Within r2SCAN+rVV10, the etch step (*Ge)(*GeH)2GeH + H2O(g) + NH3(g) → (*Ge)(*GeH)2Ge(OH) + H2(g) + NH3(g) (H2O replacing H, with NH3 as the proton's relay) on H-terminated Ge(110) (one H per surface Ge atom) (cell area 1.36 nm²) is found to have a Ge-O distance at the transition state (a bond that the reaction forms) of 1.89 Å, a N-H distance at the transition state (a bond that the reaction forms) of 1.03 Å, a H-H distance at the transition state (a bond that the reaction forms) of 1.10 Å, an oxygen–hydrogen separation in the transition state for the bond that breaks of 1.85 Å, a nitrogen–hydrogen separation in the transition state for the bond that breaks of 1.21 Å and a germanium–hydrogen separation in the transition state for the bond that breaks of 1.79 Å. The etch step (*Si)GeHCl2 + H2O(g) → *SiH + GeHCl2(OH)(g) (H2O breaking the last Ge-Si back bond) on H-terminated Si(111) (one H per surface Si atom) (cell area 1.15 nm²) was studied in r2SCAN+rVV10, where its Ge-O distance at the transition state (a bond that the reaction forms) equals 1.93 Å, its Si-H distance at the transition state (a bond that the reaction forms) equals 2.02 Å, its oxygen–hydrogen separation in the transition state for the bond that breaks equals 1.08 Å, its germanium–silicon separation in the transition state for the bond that breaks equals 3.20 Å and its lower limit on the imaginary-mode frequency ν_i at the saddle point equals 355 1/cm.